DFT results

ferroelectric LiNbO<sub>3</sub>, Nb-site Rh
functional: r²SCAN
Rh–O nearest-neighbour bond length for charge -2: 2.01 Å
off-center displacement of Rh (charge state -2): 0.17 Å
Rh–O nearest-neighbour bond length for charge -3: 2.03 Å
off-center displacement of Rh (charge state -3): 0.18 Å

yttrium aluminum garnet (Al<sub>5</sub>O<sub>12</sub>Y<sub>3</sub>), Y-site Rh
functional: DD-RSH-CAM
Rh–O nearest-neighbour bond length for charge +2: 1.96 Å
off-center displacement of Rh (charge state +2): 0.56 Å
Rh–O nearest-neighbour bond length for charge +1: 1.97 Å
off-center displacement of Rh (charge state +1): 0.54 Å
Rh–O nearest-neighbour bond length for charge 0: 2.06 Å
off-center displacement of Rh (charge state 0): 0.31 Å